{"formula": "La4NPd2", "sg": "C2/m, No. 12", "xc": "DFT (r2SCAN)", "magnetization M [μB/atom]": 0.00}